PET-OMat-S+D3(BJ) (machine-learned potential) predicts that the titanium chloride TiCl2 [Fmm2, No. 42] ((010)-plane biaxial strain: +1%, cell clamped out of plane) has an energy relative to the unstrained cell of 1.970 meV/atom and a mean in-plane stress, positive in tension of 1.633 GPa.